Computed values

| crystal | space group | system | functional | remark | ²⁹Si a_iso [MHz] | anisotropic part b of the silicon-29 hyperfine interaction (where A∥ = a + 2b) [MHz] |
|---|---|---|---|---|---|---|
| diamond cubic Si | Fd-3m | As on Si's site next to a vacancy of Si, charge 0, spin 1/2, about Cs symmetry, nucleus: Si with 3 Si at 2.36 to 2.49 Å, 3.66 Å from the atom with the most spin, mean of 2 alike | r²SCAN on HSE06 geometries | the isotropic part lacks core polarization | -33.9 | -1.86 |
| 4H-CSi | - | carbon vacancy, 4H polytype, charge +1, spin 1/2, on the quasi-cubic site of C, about Cs symmetry, nucleus: Si with 4 C at 1.88 to 1.90 Å, 3.03 Å from the atom with the most spin, mean of 2 alike | HSE06 | the isotropic part lacks core polarization | -14.7 | -1.68 |